an adlayer of atomic I on Ru/Si-terminated CsCl-type RuSi(110), 0.97 nm² cell | rev-vdW-DF2 | work function (1.0 per nm²) 5.11 eV | mean Bader charge per adsorbate (1.0 per nm²) -0.23 e | work function (2.1 per nm²) 5.20 eV | mean Bader charge per adsorbate (2.1 per nm²) -0.24 e | work function (3.1 per nm²) 5.03 eV | mean Bader charge per adsorbate (3.1 per nm²) -0.23 e
amorphous In-Ga-Zn oxide (In:Ga:Zn = 4:1:1), O atom (bonded to 2 In and 1 Ga; to 3 In and 1 Ga without the defect; 2.72 Å from the defect) at an O vacancy holding one H (charge +1; as H on metal; the missing O was bonded to 1 In and 2 Ga; nearest metals Ga at 1.8 Å, In at 2.3 Å, Ga at 2.7 Å, In at 3.6 Å and In at 3.6 Å) | r²SCAN (remark: such values missed their lab check; a learned potential made the glass; the sign means little, as η is near 1) | quadrupole coupling C_Q of ¹⁷O -3.37 MHz | field-gradient asymmetry η 0.98
(433) twin boundary in WSi2 with the C11b structure | r²SCAN (remark: not checked against measurements) | grain boundary energy 1.851 J/m² | excess volume per area 0.25 Å
4H-SiC (#186), Be replacing C (Be(C)), C_k site, net magnetic moment 0 μB when the charge is +4 and 1 μB when it is +3 | r²SCAN (remark: it has rearranged away from the named sites; an unsure charge correction; this method missed its lab check) | transition level above valence band (+4/+3) 0.29 eV | transition level below conduction band (+4/+3) 2.32 eV